H-transfer step from adsorbed CH₂CHO to the Mo(321) surface, CH₂CHO* → CHCHO* + H*
functional: RPBE//rev-vdW-DF2
remark: not checked against measurements
energy of reaction with all species adsorbed separately: -0.46 eV

bare Ru(0001), reaction HfI4 → HfI4* (between the inhibitors) at a full inhibitor layer of ethanol (bound by EtOH → C2H5O* + ½ H2; 5.7 per nm²), less one molecule per cell,, 1.57 nm² cell
functional: rev-vdW-DF2//r²SCAN+rVV10
remark: not checked against measurements; the inhibitors move aside, over an unknown barrier
reaction energy to the adsorbed products, relative to the separated reactants: -2.96 eV